P-vacancy defect near the interface of a pseudomorphically strained In0.5Ga0.5P epilayer on GaAs(001) (3.5 Å into the In0.5Ga0.5P from interface 1, at a site bonded to 2 Ga + 2 In, Fermi level at the VBM of GaAs, against black P) was studied in DFT (r2SCAN) (remark: one site in one model; includes a wider rearrangement of the stack; not checked against measurements), where its defect formation energy in charge state -2 equals 4.60 eV.

the aqueous cleavage of the Si-O bond of Si(OH)3-OH by water (helped by F⁻) (3 further explicit waters, etchant at 1 mol/L, associative path) was studied in LC-ωPBE-D3(BJ)/SMD//B3LYP-D4 (remark: this method missed its lab check), where its Gibbs free energy of the product complex relative to the separated reactants at 25 °C equals 10.0 kJ/mol.

a CuInP2S6-type CuSbP2Se6 monolayer (in a form that is antipolar, with alternate rows of cells reversed, on the polar form's lattice) was studied in DFT (LDA) (remark: not checked against measurements), where its E − E_polar equals -105.30 meV per 10-atom cell.

Within DFT (r2SCAN), a pair made of an As-on-Si substitution and a Be-on-Si substitution (As_Si–Be_Si) in 4H-silicon carbide (4H polytype, charge -1, on the Si site with 4 C at 1.89 to 1.90 Å, atom: As with 4 C at 1.88 to 1.95 Å, part of the defect) is found to have a ground-state Bader charge of As of 1.30 e.

Within LAK on r²SCAN+rVV10 geometries, 2H-MoTe2:Nb (P63/mmc, 12.5% Mo-site substitution, [Nb] = 1.6×10²¹ cm⁻³) (bulk layered crystal, periodic array of neutral dopants, at the undoped r2SCAN+rVV10 lattice, no spin-orbit coupling) (remark: not checked against measurements) is found to have a supercell magnetic moment per dopant atom of 0.56 Bohr magnetons and a Nb local moment of 0.04 Bohr magnetons.

Within G0W0@ωB97X-D3(BJ)//ωB97X-D3(BJ), gaseous NbMe2 (name: dimethylniobium) (remark: not checked against measurements) is found to have an IE of occupied level 1, numbered from the top with degenerate levels merged of 7.0 eV, an IE of occupied level 2, numbered from the top with degenerate levels merged of 7.2 eV, an IE of occupied level 3, numbered from the top with degenerate levels merged of 7.3 eV, an IE of occupied level 4, numbered from the top with degenerate levels merged of 9.3 eV, an IE of occupied level 5, numbered from the top with degenerate levels merged of 9.5 eV and an IE of occupied level 6, numbered from the top with degenerate levels merged of 10.0 eV.

Within HISS, a pair made of a substitutional Pt dopant and a substitutional S dopant (Pt_Si–S_Si) in silicon (Si) (net spin 1 μB at charge +1 and 2 μB at charge 0) (remark: the spin is unsure; this method missed its lab check) is found to have a (+1/0) CTL above the VBM of 0.85 eV and a (+1/0) CTL below the CBM of 0.57 eV.

The etch step *GaBr2 + Br2(g) → *GaBr2-Br + Br (on 1 P), where Br is shared with Ga (Br2 splitting its Br-Br bond; once the site has reacted with 2 Br2) on pristine GaP(110) (1.25 nm² cell) was studied in r²SCAN+rVV10 (remark: the molecule first splits at other atoms; the saddle covers only a later part of the step; charges from the smooth valence density), where its q_Bader(reacting Ga) at the TS equals 1.22 e and its q_Bader(reacting P) at the TS equals -0.67 e.

Within r²SCAN on r²SCAN+rVV10 geometries, a surface N atom (bonded to 4 Al; 0.1 Å below the adsorbate-free surface's top heavy atom; one of 2 alike) beside reacted hexafluorobutadiene (split into 3 × F (on Al) and C4F3 (on Al and N)) on clean AlN(10-10) surface (coverage 1.08 per nm²) (remark: other products may be lower) is found to have a ground-state Bader charge of N of -2.39 e, a Bader charge on core-ionised N, counting the hole's positive charge of -1.75 e and a range of initial-state N 1s core-level shifts among like atoms (max − min) of 0.15 eV.

Within DFT (r2SCAN), an O atom (bonded to 3 Ga; 3.01 Å from the defect) at an O vacancy with one H 3.4 Å away (charge +1; as H on metal; the missing O was bonded to 2 Ga and 1 Zn; the metals nearest to the vacant site are Ga at 1.7 Å, Ga at 2.0 Å, Zn at 2.1 Å, Ga at 3.3 Å and Zn at 3.4 Å) in a-Ga-Zn-O (cation ratio Ga:Zn = 2:1) (remark: such values missed their lab check; a learned potential made the glass) is found to have a ¹⁷O quadrupolar coupling constant C_Q of 4.32 MHz and an asymmetry parameter η of the electric field gradient tensor of 0.57.

A Ti-on-Cd substitution (Ti_Cd) in ordered Mg0.75Cd0.25Te (space group No. 215) (an ordered alloy) was studied in r²SCAN+rVV10 with HSE06 band edges (remark: a further charge may be stable; this method missed its lab check), where its q_max (stable charge states) equals 2 e and its lowest stable charge state q equals 0.00 e.

Within RPBE ΔSCF on r²SCAN+rVV10 geometries, a W atom (in Cl4W; bonded to 4 Cl, and to 2 Si and 2 Ti of the surface) of reacted WCl5 (split into Cl4W (on Si and Ti) and Cl (on Ti)) on bare C54-TiSi2(001) (coverage 0.64 per nm²) (remark: not checked against measurements; the thin slab distorts; the surface is metastable, as it has a lower form; other products may be lower; about the mean of a spin-split line; less sure for a transition metal in a compound) is found to have a W 4f7/2 BE shift from W with 6 bonded F neighbors in WF6 vapor (WF of the adsorbate-free surface added) of -9.88 eV.

H abstraction from adsorbed Mo((CH3)3CN)2(N(CH3)2)2, giving Mo(CH3C(CH2)(CH3)N)((CH3)3CN)(N(CH3)2)2* and H*, on Mo(110) at a CH3 precoverage of 5.7 nm⁻² (1.75 nm² cell) was studied in rev-vdW-DF2 (remark: this method missed its lab check on clean surfaces' barriers; getting through the layer probably has a higher barrier; it binds differently on the clean surface), where its transition-state destabilisation relative to the clean surface, both energies referenced to the gas (positive = less stable) equals 4.02 eV.

Decohesion at a (0001) layer of yttrium atoms substituting for ruthenium in ruthenium (Ru) (space group No. 194) (3.95 Y per nm² or 1 per 4 primitive cells of the plane, neutral cell, cut between atomic planes 2.13 Å apart) was studied in DFT (r2SCAN) (remark: not checked against measurements), where its relaxed cleavage energy (sum over both faces) equals 3.99 J m-2.

The band of the bend of OH bonded to In and Si (one mode per cell) at the reacting site after the step In-O-H* + HfCl4 → In-O-HfCl3* + HCl (earlier: InMe3 binds at O-H and loses Me as CH4, then H2O replaces the grafted group's Me with OH, releasing CH4 (twice)) on hydroxylated α-cristobalite SiO2(101) (single silanols, 4.9 OH/nm²) (1.6 nm² cell) was studied in DFT-PBEsol (remark: not checked against measurements; another conformer than in r2SCAN+rVV10; the product may have lower forms; rough, from few k-points), where its per-cell infrared absorption intensity summed over x and y in the surface plane equals 81 km/mol.

Within DFT-PBEsol, Ruddlesden-Popper Ba3Zr2O7 ((001) film at 0% biaxial strain, space group Cmcm, the ideal Ruddlesden-Popper cell's axes a ≤ b) (remark: the same calculation in r2SCAN+rVV10 missed its lab check; functionals give different space groups; r2SCAN+rVV10 missed a lab check of how strain shifts anatase's soft mode) is found to have a soft-mode fraction of the ionic dielectric tensor component ε_ion,aa of 0.39 and a proportion of the ionic dielectric response along b arising from the soft phonon of 0.39.

A C atom (in C8H13Pt; bonded to 3 H and Pt; C-Pt 2.05 Å) of the adsorbed product of the step Pt(MeCp)Me3 → Pt(MeCp)Me2* + Me* on bare Rh(111) (coverage 1.01 per nm²) was studied in r²SCAN+rVV10 (remark: the product may have lower forms), where its d(C–H) equals 1.09 Å and its Δz above the uppermost heavy atom of the adsorbate-free surface equals 4.7 Å.

a single Ag impurity in carbon-doped silicon oxide (SiCOH) with 25% CH2 bridging (charge -1, mean over cells' lowest sites) was studied in DFT (r2SCAN) (remark: the glass is a bond-switching model), where its Ag Bader charge equals 0.13 e and its net magnetic moment (spin) equals 0.0 Bohr magnetons.

Within HSE06 ΔSCF on r²SCAN+rVV10 geometries, a C atom (in CH3O3S; bonded to 3 H and S) of reacted MeSO3H (split into CH3O3S (on Ti) and H (on O)) on hydroxylated anatase TiO2(001), with 4.7 terminal OH per nm² (coverage 0.78 per nm²) (remark: not checked against measurements; the real surface's full reconstruction is left out; other products may be lower) is found to have a C 1s CLS (ref.: C bonded to 3 H and S in MeSO3H gas) of -0.46 eV.

the reaction PtCl2(CO)2* → PtCl2(CO)* + CO* on Si-terminated PtSi(011) (axes b < a < c) precovered with 5.7 Cl per nm² (1.58 nm² cell) was studied in harmonic transition-state theory on optB88-vdW//rev-vdW-DF2 (remark: the same calculation in rev-vdW-DF2 missed its lab check on clean surfaces' barriers; the saddle has no imaginary mode on a rigid slab; the surface itself rearranges; the layer rearranges into a higher form than its reference, and a lower one may exist; may be too fast, as any rise to the separated fragments isn't counted), where its log10 of the forward rate coefficient in s⁻¹ at 200 °C equals -0.3, its log10 of the forward rate coefficient in s⁻¹ at 300 °C equals 1.8, its log10 of the forward rate coefficient in s⁻¹ at 400 °C equals 3.2 and its common logarithm of the reaction probability per surface collision from the gas phase at 300 °C, layer blocking not included equals -10.4.

Within HSE06 ΔSCF, a C atom (bonded to 1 C at 1.55 Å and 3 Si at 1.89 to 1.94 Å; bonded to the added C; 1.3 Å into the 4H-SiC from the interface) at C on Si's site (charge -1; spin moment 1 μB; 2.3 Å into the 4H-SiC from the interface) in a stack of SiO2 on a 4H-SiC(1-100) substrate (remark: atoms' shifts narrowly missed their lab check; one small model of the interface; the mean of any spin-split line) is found to have a defect-induced shift in the C 1s binding energy of the same atom of 0.15 eV.

the gas-phase ion-pair formation e⁻ + BF3(PMe3) → BF3⁻ + PMe3⁺ + e⁻ was studied in CCSD(T)//ωB97X-D3(BJ) (remark: not checked against measurements), where its thermochemical reaction threshold ΔE(0 K) equals 9.11 eV.

A surface N atom (bonded to H and Si, and to Si of the adsorbate; accepting an H bond from N, donating an H bond to N; level with the adsorbate-free surface's top heavy atom) beside the adsorbed product of the step N-SiH(NMe2)2* + H → N-SiH(NMe2)(NMeCH2)* + H2 (earlier: SiH(NMe2)3 binds at N-H and loses NMe2 as HNMe2) on β-Si3N4(0001) slab terminated by 6.0 NH2 and 6.0 NH per square nanometer of surface (coverage 0.67 per nm²) was studied in r²SCAN+rVV10 (remark: the product may have lower forms), where its d(N–H) equals 1.03 Å, its d(N–Si) equals 1.73 Å, its d(N–Si_ads) equals 1.70 Å, its H···A contact length of the accepted hydrogen bond (D = N) equals 2.38 Å and its H···N distance of the donated hydrogen bond equals 1.95 Å.

Within DFT (r2SCAN), an O atom (bonded to 2 In and 2 Zn; 3.45 Å from the defect) at interstitial H (charge -1; as a hydroxyl; nearest metals Zn at 2.6 Å, Zn at 2.6 Å, In at 2.6 Å, In at 2.8 Å and In at 2.8 Å) in amorphous In-Ga-Zn oxide (In:Ga:Zn = 2:1:3) (remark: such values missed their lab check; a learned potential made the glass; it may ionize in a larger cell; metals trap two of the electrons, and in HSE06 such forms are almost never as stable as charge +1; includes a lasting rearrangement of the glass; the sign means little, as η is near 1) is found to have a ¹⁷O quadrupolar coupling constant C_Q of 1.69 MHz and an asymmetry parameter η of the electric field gradient tensor of 0.90.

The reaction N-H* + SiH(NMe2)3 → N-SiH(NMe2)2* + HNMe2 (first ligand exchange) on NH-terminated TiN(111) with NH at every N site of the next layer (0.93 nm² cell) was studied in r²SCAN+rVV10 (remark: this method missed its lab check on barriers), where its ΔE‡ (from the adsorbed state) equals 1.78 eV, its apparent activation energy (TS relative to the separated reactants) equals 1.10 eV, its reverse activation barrier measured from the adsorbed final state equals 2.08 eV and its maximum uphill energy along the full pathway through desorption, from any state to any later one equals 1.78 eV.

a bilayer of SnSSe (S-Sn-Se from the bottom) on HfSe2 midway between AbC AbC and AbC BcA stacking (sites lettered from the bottom, anions in capitals, strained to a common lattice) was studied in optB86b-vdW (remark: not checked against measurements; sensitive to the choice of valence shells), where its stacking energy relative to AbC AbC equals 28.54 meV per unit cell and its distance from the top atomic plane of the lower layer to the bottom atomic plane of the upper layer equals 3.111 Å.

SnO2 (space group P42/mnm) (rutile-type structure, in tension along [001], other stresses relaxed) was studied in RPBE (remark: not checked against measurements; in r2SCAN an instability sets in before the peak), where its nominal tensile strain at the stress maximum equals 27.5 %.

Within LAK on r²SCAN geometries, an O atom (bonded to 3 Ga at 1.82 to 1.96 Å) in a-Ga-Zn-O (cation ratio Ga:Zn = 5:1) (defect-free, quenched sample 4) (remark: such values missed their lab check; a learned potential made the glass) is found to have a ¹⁷O quadrupolar coupling constant C_Q of 5.70 MHz.

gaseous Si(OMe)2 (name: dimethoxosilicon) was studied in binary-encounter-Bethe (BEB) theory on Hartree-Fock orbitals with an ωB97M-V threshold (remark: this method missed its lab check), where its total electron ionization (EI) cross-section maximum equals 11.3 Å².

An O atom (bonded to 4 In; 3.78 Å from the defect) at an O vacancy (charge 0; the missing O was bonded to 2 In and 2 Zn; nearest metals In at 1.9 Å, In at 1.9 Å, Zn at 2.2 Å, Zn at 2.3 Å and Ga at 3.4 Å) in amorphous InGaZnO4 (cooled at 3 K/ps) was studied in DFT (r2SCAN) (remark: such values missed their lab check; a learned potential made the glass), where its ¹⁷O quadrupolar coupling constant C_Q equals 1.48 MHz and its asymmetry parameter η of the electric field gradient tensor equals 0.49.

Within PBEsol ΔSCF on r²SCAN+rVV10 geometries, a surface Zn atom (bonded to 3 O, and to F of the adsorbate; level with the adsorbate-free surface's top heavy atom; Zn-O 1.93 to 2.08 Å, Zn-adsorbate F 1.94 Å) beside reacted HF (split into F (on Zn) and H (on O)) on adsorbate-free wurtzite-type ZnO(10-10) (coverage 0.75 per nm²) (remark: its lab check passed, but had no case like this; other products may be lower) is found to have a Zn 2p3/2 binding energy shift relative to the substrate peak of 0.73 eV.

A pair made of a Ca-on-Hf substitution and a Zr-on-Hf substitution (Ca_Hf–Zr_Hf) in monoclinic hafnium oxide (charge -1, spin 1/2, about C1 symmetry, nucleus: O with 2 Hf at 2.04 to 2.12 Å, 1 O at 2.13 Å and 1 Ca at 2.36 Å, with the most spin) was studied in DD-PBE0 on HSE06 geometries (remark: this charge is never the stable one), where its isotropic hyperfine parameter a for ¹⁷O equals -42.5 MHz, its ¹⁷O anisotropic HFCC A_aniso (A∥ = A_iso + 2A_aniso) equals -97.0 MHz, its electric quadrupole interaction constant eQV_zz/h of O-17 equals -10.6 MHz and its spin-up minus spin-down electron count in the atom's Voronoi cell equals 0.610 electrons.